* gaseous ZnCl(NH2), name: amidochlorozinc: binary-encounter-Bethe (BEB) theory on G0W0 levels//ωB97X-D3(BJ) (remark: not checked against measurements) electron-impact total ionization cross section (TICS) at 70 eV 8.94 Å², electron-impact total ionization cross section (TICS) at 100 eV 8.88 Å², electron-impact total ionization cross section (TICS) at 200 eV 7.48 Å², electron-impact total ionization cross section (TICS) at 500 eV 4.77 Å², electron-impact total ionization cross section (TICS) at 1000 eV 3.03 Å²
* ZnInGaO4 (IGZO) in No. 160, niobium dopant on an indium site (Nb_In), ordered host, defect charge +2, carrier scattering of phonons omitted, direction-averaged: r²SCAN + T-matrix and Boltzmann transport (remark: this method missed its lab check on dopants that give free carriers; the defect's scattering is probably a little low; the change in the bonds probably reaches beyond the atoms calculated; the real, disordered material conducts heat much less well) defect concentration for a 50% reduction in lattice thermal conductivity at 300 K 9.7e+20 cm⁻³
* pristine Cu2O(111), N atom (bonded to 2 C and Si, and to Cu of the surface) of intact adsorbed SiMe2(NMe2)2, surface coverage 0.81 nm⁻²: r²SCAN on r²SCAN+rVV10 geometries (remark: another termination may be more stable; the surface is metastable, as it has a lower form) Bader charge on N in the ground state -1.40 e, Bader atomic charge q(N) in the core-hole final state, hole charge counted -1.28 e, ΔN_Bader of the adsorbate (core-hole state minus ground state, overestimates charge transfer) 0.24
* H_i near the SiO2/Si0.5Ge0.5(001) interface, Si0.5Ge0.5 strained to Si, distance from interface 1 8.6 Å into Si0.5Ge0.5, charge +1 structure bonded to 1 Ge + 1 Si, charge -1 structure bonded to 1 Si: HSE (remark: one site in one model) total spin magnetic moment (q = -1) 0.00 μ_B, shortest bond distance from the H atom, to a neighbouring Si, charge state -1 1.616 Å, intrinsic atomic orbital charge, H atom, q = -1 -0.21 e
* C vacancy with added H near the interface of SiO2 on the polar faces of 4H-SiC, depth 3.8 Å in the 4H-SiC, SiO2 on Si-face (0001), interface 1: HSE (remark: one site in one model) total spin magnetic moment (q = +3) 0.00 μ_B, shortest bond distance from the H atom, to a neighbouring Si, charge state +3 1.679 Å, intrinsic atomic orbital charge, H atom, q = +3 -0.20 e
* hydroxylated (0001) surface of hexagonal La2O3 with 10.0 OH groups per nm², surface O atom (bonded to H and 2 La, and to In of the adsorbate; donating an H bond to O; 0.2 Å above the adsorbate-free surface's top heavy atom) beside the adsorbed product of the step O-H* + InMe3 → O-InMe2* + CH4, surface coverage 0.83 nm⁻²: r²SCAN ΔSCF on r²SCAN+rVV10 geometries (remark: its lab check passed, but had no case like this; one of several forms of this termination; the surface is metastable, as it has a lower form; the product may have lower forms; a little less sure, as it converged slowly) E_B(O 1s) (adsorbate-free surface E_vac = 0, calibrated to one experimental line) 534.42 eV
* HfZrO4 in Pc, N on O's site next to Ta on Hf's site, polar orthorhombic phase, Hf and Zr in alternate (001) planes, charge -1, spin 1/2, on the O site with 2 Hf and 2 Zr at a mean 2.19 Å, about C1 symmetry: HSE total spin population on the Hf atoms 0.02 electrons, total spin population on the N atoms 0.02 electrons, total spin population on the O atoms 0.21 electrons, total spin population on the Ta atoms 0.66 electrons, total spin population on the Zr atoms 0.10 electrons
* Ge–O bond cleavage in Ge(OH)F2-OSiH3 (a cluster model of SiGe oxide) by aqueous HF2⁻, 3 extra explicit H2O, [etchant] = 1 M, associative pathway: r²SCAN-D4/SMD//B3LYP-D4 (remark: this method missed its lab check; in ωB97M-V/SMD it lies below a neighboring minimum, so is no barrier from that side) Gibbs free energy of the first transition state (Ge-F bond formation and H transfer) relative to the separated reactants at 25 °C 8.9 kJ mol⁻¹, G(TS3, H transfer) − G(isolated reactants) at 25 °C -61.9 kJ mol⁻¹